DFT results

When iron at an interstitial site in alpha-Al2O3 (R-3c, No. 167) (μ_tot(q = +3) = 1 μB, μ_tot(q = +2) = 0 μB) is calculated with r2SCAN (remark: the spin is unsure; a lower electronic state was found; such energies were too low in their lab check), the vertical photoluminescence energy for electron capture at charge +3 is 4.69 eV, the vertical optical ionization energy, electron to the conduction band, initial charge state +2 is 6.86 eV, the vertical emission energy for radiative hole capture at charge state +2 is 0.29 eV and the vertical optical ionization energy, hole to the valence band, initial charge state +3 is 2.46 eV.